First-principles data

| formula | space group | functional | volume [Å³/atom] |
|---|---|---|---|
| AuGaO2 | R-3m | DFT (PBEsol) | 12 |